DFT results

compound, symmetry, method, remark, lowest optical phonon at the zone centre (negative if imaginary) [cm⁻¹]
VMo2O6, P4_2/mnm, DFT-PBEsol, doubtful, 134.0
GaNiFeMn, F-43m, PET-OMat-S (machine-learned potential), -, 213.0